Simulation summary

According to r²SCAN, a (110)-oriented surface of FeN (F-43m) has a surface energy of 1.72 J/m2.
According to r²SCAN, a (111)-oriented surface of Ag3Ge2Si3P6 (I-43m) (remark: may be polar) has a surface energy of 1.08 J/m2.
At the r²SCAN level, a (010)-oriented surface of CdBe5Se6 (Cm) shows a surface energy of 0.48 J/m2.
According to r²SCAN, a (100)-oriented surface of AgGaSi2As2P2 (C2) has a surface energy of 0.74 J/m2.
According to r²SCAN, a (230)-oriented surface of Cs3AsTe4 (Pnma) has a surface energy of 0.18 J/m2.
According to r²SCAN, the (0001) surface of Ta4C3S2 (P3m1) has a surface energy of 0.05 J/m2.
According to r²SCAN, a (102)-oriented surface of SrCaSn2O6 (Pmmn) has a surface energy of 1.15 J/m2.
According to r2SCAN+rVV10, a (22-3)-oriented surface of InAl4Bi2Sb3 (C2) has a surface energy of 0.65 J/m2.
According to r²SCAN, a (30-31)-oriented surface of hexagonal FeSn has a surface energy of 1.11 J/m2.
According to r²SCAN, the (110) surface of Sr5Ge2N6 (C2/c) has a surface energy of 0.86 J/m2.
According to r2SCAN+rVV10, the (0001) surface of Sb2TeS2 (R3m) has a surface energy of 0.20 J/m2.
At the r²SCAN level, a (10-10)-oriented surface of Ba3SbN (P6_3/mmc) shows a surface energy of 0.52 J/m2.
According to r2SCAN+U, the (10-11) surface of Cu2Ta4O11 (R-3c) (remark: perhaps lowered by a distortion) has a surface energy of 0.87 J/m2.
In the lab, Al2O3 (R-3c) shows a mean surface energy of 1 J/m² (from equilibrium with liquid nickel, sessile drop). At the r²SCAN level, a (01-15)-oriented surface of sapphire (Al2O3) shows a surface energy of 2.26 J/m2.
At the r²SCAN level, the (10-10) surface of ScZrTa2N4 (P-3m1) shows a surface energy of 2.11 J/m2.
At the r²SCAN level, a (10-12)-oriented surface of Sc2Hf3Si3C (P6_3/mcm) shows a surface energy of 1.83 J/m2.
At the r2SCAN+rVV10 level, the (100) surface of cristobalite-like GeSe2 (I-42d) shows a surface energy of 0.49 J/m2.
At the r²SCAN level, a (221)-oriented surface of L12 Mg3In (Pm-3m) shows a surface energy of 0.67 J/m2.
According to r²SCAN, a (01-16)-oriented surface of La9BiP6S2 (P-3m1) has a surface energy of 0.64 J/m2.
According to r2SCAN+rVV10, a (10-11)-oriented surface of CsK2P (P6_3mc) (remark: may be polar) has a surface energy of 0.28 J/m2.
According to r²SCAN, the (100) surface of CsGaSCl2 (Immm) has a surface energy of 0.10 J/m2.
According to r2SCAN+rVV10, a (100)-oriented surface of Tl5SrTiNbSe8 (Pc) (different surface termination) has a surface energy of 0.27 J/m2.
According to r2SCAN+U, the (01-12) surface of BaCa2WO6 (R3) has a surface energy of 1.05 J/m2.
At the r²SCAN level, a (101)-oriented surface of BiAsO4 (I4_1/a) shows a surface energy of 0.56 J/m2.
At the r²SCAN level, a (0001)-oriented surface of Mn2Al9C5N (P3m1) shows a surface energy of 0.95 J/m2.
According to r²SCAN, a (111)-oriented surface of YB12 (Fm-3m) has a surface energy of 3.05 J/m2.
At the r²SCAN level, a (100)-oriented surface of LiLuO2 (I4_1/amd) shows a surface energy of 1.04 J/m2.
According to r²SCAN, a (001)-oriented surface of GeSi4C5 (I-4) (remark: may be polar) has a surface energy of 3.39 J/m2.
At the r²SCAN level, the (110) surface of Ca6Pb2ON (Fm-3m) shows a surface energy of 1.00 J/m2.
According to r²SCAN, a (011)-oriented surface of Rh2PdSi (Pnma) has a surface energy of 1.87 J/m2.
According to r²SCAN, a (213)-oriented surface of Ni2Be6Si (I4_1/amd) (spin-paired calculation) has a surface energy of 2.19 J/m2.
According to r²SCAN, a (210)-oriented surface of MgAl2GeN4 (Pmn2_1) has a surface energy of 2.15 J/m2.